Crystal, Symmetry, Theory, Remark, Heat of formation [eV/atom]
BaIn₂S₂Se₂, #66, MACE-MPA-0 (machine-learned potential), -, -1.06
BeZnTe₂, #31, rev-vdW-DF2, doubtful: it includes the strain energy of another functional's geometry, -0.39
MoAl, #8, AM05, doubtful: it includes the strain energy of another functional's geometry, -0.13
RbAlSe₂, #166, PET-OMat-S (machine-learned potential), -, -0.96
CsZnAs, #12, PBEsol, -, -0.40
CaPd₃B, #99, r2SCAN+rVV10, doubtful: it includes the strain energy of another functional's geometry, -0.57
SnBiF₅, #15, SevenNet-0 (machine-learned potential), -, -2.32
Ti6Ga2N, P-3m1, HSE06, -, -0.75